1. cassiterite (SnO2), under biaxial strain of +1% in the (100) plane: HSE06 (remark: without LO-TO splitting) top zone-centre optical mode 768 1/cm [measured: unstrained SnO2 (rutile, P42/mnm): highest zone-centre phonon = 777 cm⁻¹ (single crystal, B2g mode)]
2. ordered GaP0.5As0.25Sb0.25 (space group I-4), in the Al4P2AsSb lattice: r²SCAN calculated E_g^dir 1.052 eV
3. ZnAl2SiN4 (space group Pm): MS1 average volume per atom 10.4 A^3/atom
4. Ag4LiI5 (space group R-3m), in the Na4LiI5 lattice: r2SCAN+SOC calculated bandgap energy 1.57 eV
5. Al3PAs2 (space group P3m1), at 6 GPa: PET-OMAD-S (machine-learned potential) average lattice thermal conductivity at 300 K 34.35 W m-1 K-1, lattice contribution to the thermal conductivity normal to the c axis at 300 K 37.48 W m-1 K-1, phonon thermal conductivity along the c-axis at 300 K 28.10 W m-1 K-1, directionally averaged lattice thermal conductivity at 300 K without isotope scattering 34.35 W m-1 K-1
6. In2Al2AsBi3 (space group R3m): PET-MAD-S 1.6 (machine-learned potential) bulk modulus B 44 GPa
7. ZrAgGa2 (space group P4/mmm): TM average volume per atom 17.2 A^3/atom
8. Tl2Se (space group P-3m1), in the In2Se lattice: rSCAN (remark: doubtful) average band velocity magnitude at E_F 8.055 10⁵ m/s
9. Bi2SSe2 (space group R-3m): LDA (remark: without LO-TO splitting) top zone-centre optical mode 214 1/cm
10. Mo4Si2CN (space group P-3m1), on the lattice of Ti4Si2CN: PBEsol calculated bandgap energy 0.00 eV
11. 2H-AlP, under an applied pressure of 1.5 GPa: PET-MAD-S 1.6 (machine-learned potential) average volume per atom 20.2 A^3/atom
12. CsAuCdTe2 (space group Cmme): HSE06 calculated bandgap energy 2.56 eV
13. MgHg6Se5Te2 (space group R3m), under biaxial strain of -2.4% in the (0001) plane: r²SCAN average volume per atom 30.0 A^3/atom
14. Ti4ZnC2P (space group P-6m2): PBEsol minimum optical phonon frequency ω_min at the Γ point (imaginary modes negative) 103.3 1/cm, basal-plane resistivity due to electron-phonon scattering at 300 K 34.30 μΩ cm, phonon-limited electrical resistivity ρ_c at 300 K 198.6 μΩ cm, dimensionless electron–phonon coupling λ_el-ph 0.754, average distance an electron travels between collisions at 300 K 2.918 nm
15. MoNbW2C2 (space group Pm): SevenNet-0 (machine-learned potential) formation energy per atom -0.26 eV/atom
16. Ni2Si (space group P4/nmm): LDA (remark: doubtful: the average over energy may be far from the value at the Fermi level itself, and can even change the other way) electronic density of states near the Fermi level (within about 0.2 eV) 0.224 states/eV per atom